{"formula": "Ca3AsN", "sg": "Pnma", "xc": "HSE06 with spin-orbit coupling where it matters, at 300 K", "density of states effective mass of holes calculated with the HSE06 hybrid functional [m0]": 0.46}
{"formula": "BaZnO2", "sg": "P3121", "xc": "HSE06 with spin-orbit coupling where it matters, at 300 K", "density of states effective mass of holes calculated with the HSE06 hybrid functional [m0]": 4.88}